{"formula": "conversion of Ni(CH2CHCH2)2(g) + Si2H6(g) into NiSi2(s) + 3 C2H2(g) + 5 H2(g)", "xc": "ωB97M(2) with measured sublimation enthalpies and rev-vdW-DF2's formation energy of the solid", "remark": "the same calculation in ωB97M-V missed its lab check", "ΔH_rxn(298 K) [eV]": 4.82}